{"formula": "TaIr2AlSb2(001)", "sg": "I-42d", "xc": "r2SCAN+rVV10", "surface energy [J/m2]": 1.9}